compound	space group	method	remark	result
Ca2MnS3	No. 164	HSE	not the ground state	hole effective mass (harmonic mean over directions) 0.512 mₑ; maximum atom-resolved spin moment 4.516 Bohr magnetons
AgHgInTe3	No. 8	mBJ	doubtful	hole effective mass (harmonic mean over directions) 0.164 mₑ